Calculated properties

crystal & case & functional & remark & result \\
\hline
clean Si(001)-2×1 with rebonded SB steps & reaction SnH4(g) → SnH3* + H* (dissociative adsorption) at two neighbouring rebonded atoms at a step's foot (bare Si and bare Si), 4.73 nm² cell & RPBE//r2SCAN+rVV10 & not checked against measurements; a structure isn't fully relaxed; its electronic state is in doubt; the steps were kept buckled, though a level form with spins is lower in some methods & ΔE_rxn from the separated reactants to the product -2.06 eV \\
PH2(a) → PH(a) + H(a) on the Rh(211) facet & - & RPBE//rev-vdW-DF2 & not checked against measurements & energy change of the surface reaction, each species adsorbed on its own -1.12 eV \\
splitting of surface-bound Si2H6 into 2 surface-bound SiH3 fragments on silicon-terminated NbSi2(10-12) & - & rev-vdW-DF2 & not checked against measurements & energy change of the surface reaction, each species adsorbed on its own -0.96 eV \\
scission of SiHF* into SiH* and F* on the (100) face of the δ phase of Ni2Si terminated by Ni (axes b < a < c) & - & optB88-vdW//rev-vdW-DF2 & not checked against measurements & energy change of the surface reaction, each species adsorbed on its own 0.59 eV \\
bare W(110) & reaction MoCl5 → MoCl4* + Cl* at a full inhibitor layer of dichlorodimethylsilane (bound by SiMe2Cl2 → SiC2H6* + 2 Cl*; 2.0 per nm²), less one molecule per cell,, 1.48 nm² cell & r2SCAN+rVV10 & not checked against measurements; the inhibitors move aside, over an unknown barrier & adsorbed-product state energy with respect to the isolated reactants -6.39 eV \\
dissociation of adsorbed AlH3(N(CH3)3) into adsorbed AlH3 and adsorbed N(CH3)3 on Co(0001) & - & RPBE//rev-vdW-DF2 & this method puts whole depositions too far uphill & energy change of the surface reaction, each species adsorbed on its own 1.25 eV \\
methylated amorphous SiO2 (a model of SiOCH), with 2.8 Si-CH3 and 1.4 OH per nm² & reaction O-H* + Mo(NtBu)2(NMe2)2 → O-Mo(NtBu)2(NMe2)* + HNMe2 (Mo(NtBu)2(NMe2)2 = bis(tert-butylimido)bis(dimethylamido)molybdenum), 1.45 nm² cell & ωB97M-V//r2SCAN+rVV10 & not checked against measurements; one patch of a glass that a learned potential made; the slab may have a lower form & adsorbed-product state energy with respect to the isolated reactants -1.89 eV; ΔE, separated reactants → separated products -1.03 eV; gaseous product desorption energy 0.86 eV \\
a-Ta2O5 with a surface OH coverage of 4.7 per nm² & reaction O-H* + Ru(C6H6)(chd) → O-Ru(C6H6)(chd·H)* (Ru(C6H6)(chd) = (benzene)(1,3-cyclohexadiene)ruthenium), 1.27 nm² cell & r2SCAN+rVV10 & not checked against measurements; one patch of a glass that a learned potential made; the path runs on past a lower product; the slab has a lower form & adsorbed-product state energy with respect to the isolated reactants -0.83 eV \\